{"compound": "Na₂Cu₂HfS₄", "space_group": "C2/m", "system": "(001)-oriented surface", "method": "DFT (r2SCAN)", "E_surf [J/m²]": 0.35}